DFT results

## trigonal MgZn2S2Se in P3m1, no. 156, point defect P_Se, +1.5% biaxial strain in the (0001) plane (indexed on the ordered cell), 1 in 4
DFT-HSE06 results
calculated widest gap near the Fermi level: 2.342 eV
calculated gap between filled and empty levels: 0.000 eV